{"compound": "TiVCr2N4", "space_group": "#47", "system": "pressure: 4 GPa", "method": "r2SCAN meta-GGA", "reflectance at 589 nm [%]": 40.12, "RI at 589 nm": 2.107, "optical constant k at λ = 589 nm": 2.103, "RI at 193 nm": 2.207, "optical constant k at λ = 193 nm": 1.769}
{"compound": "ScPbIO6", "space_group": "#149", "method": "mBJ", "reflectance at 589 nm [%]": 9.943, "RI at 589 nm": 1.921, "optical constant k at λ = 589 nm": 0.000, "RI at 193 nm": 2.335, "optical constant k at λ = 193 nm": 0.648}